DFT results

We ran OFR2 on VSnS₂Se₂ in P3̄m1 ((0001)-plane biaxial strain: +2%, cell clamped out of plane) and found that its density of states within about 0.2 eV of the Fermi level is 0.404 states/eV per atom, its spin polarisation near the Fermi level is 79.63 % and its largest spin moment on one atom is 1.357 μB.

When Sc₃Ru₃Ge₂Si in P6̄2m is calculated with r²SCAN, the density of states within about 0.2 eV of the Fermi level is 0.244 states/eV per atom.

We ran HSE on HfMnRuRh in F-43m and found that its density of states within about 0.2 eV of the Fermi level is 0.474 states/eV per atom, its spin polarisation near the Fermi level is 39.84 % and its largest spin moment on one atom is 4.274 μB.

When PtNiCuAl₃ in P3m1 (+1.2% [11̄00] uniaxial strain) is calculated with GGA-PBEsol, the density of states within about 0.2 eV of the Fermi level is 0.250 states/eV per atom, the Drude plasma energy (mean over directions) is 6.008 eV, the resistivity times mean free path, ρλ (mean over directions) is 12.01 10⁻¹⁶ Ω m² and the uniaxial stress, positive in tension is 1.298 GPa.

When La₂PtPdP₂ in P6̄m2 ((0001)-plane biaxial strain: +1%) is calculated with HSE, the density of states within about 0.2 eV of the Fermi level is 0.162 states/eV per atom, the energy relative to the unstrained cell is 2.282 meV/atom and the mean in-plane stress, positive in tension is 2.124 GPa.

We ran r²SCAN on Cu₂CdPbS₂Te₂ in Fmm2 (P = 2 GPa) and found that its density of states within about 0.2 eV of the Fermi level is 0.262 states/eV per atom.

We ran GGA-PBEsol on SrAuSn in P4/nmm (keeping the SrRhSn lattice) (remark: doubtful: the average over energy may be far from the value at the Fermi level itself, and can even change the other way) and found that its density of states within about 0.2 eV of the Fermi level is 0.639 states/eV per atom.

When Ti6Sn2O in Fm-3m is calculated with LDA, the density of states within about 0.2 eV of the Fermi level is 1.310 states/eV per atom.

We ran r²SCAN on Cu₃Al in Imm2 (keeping the Ag₃Al lattice) and found that its density of states within about 0.2 eV of the Fermi level is 0.342 states/eV per atom and its mean Fermi velocity is 8.746 10⁵ m/s.

When ZrTiAs₂O in C2/m is calculated with GGA-PBEsol, the density of states within about 0.2 eV of the Fermi level is 0.228 states/eV per atom.

We ran HSE on L12 NbRu3 in Pm-3m (+2% uniaxial strain along [001], other dimensions held) and found that its density of states within about 0.2 eV of the Fermi level is 0.911 states/eV per atom, its mean Fermi velocity is 5.867 10⁵ m/s, its energy relative to the unstrained cell is 7.440 meV/atom and its uniaxial stress, positive in tension is 8.159 GPa.

When WGe in P2₁3 is calculated with MS-B86bl, the density of states within about 0.2 eV of the Fermi level is 0.603 states/eV per atom.